Calculated properties

Calculations on a Si dangling bond back-bonded to three N atoms near the interface of Si3N4 on the polar faces of Al0.25Ga0.75N (1.0 Å from the N-face Al0.25Ga0.75N (000-1) interface (interface 2) into the amorphous Si3N4) with HSE06 (remark: one site in one model; shallow levels aren't counted) yield a stable defect charge at EF − EV = 0, with EV that of Al0.25Ga0.75N of 1 e and a q (EF at Al0.25Ga0.75N CBM) of -1 e.

With r²SCAN, we obtain for an interface-adjacent H interstitial in the Al2O3/Al0.25Ga0.75N(0001) heterostructure (2.4 Å into amorphous Al2O3 from interface 1, Ga face (0001) of Al0.25Ga0.75N against Al2O3, bonded to 1 O at charge +1 and to 3 Al at charge -1) (remark: one site in one model; shallow levels aren't counted; its depth differs with its charge) a stable defect charge at EF − EV = 0, with EV that of Al0.25Ga0.75N of 1 e and a q (EF at Al0.25Ga0.75N CBM) of -1 e.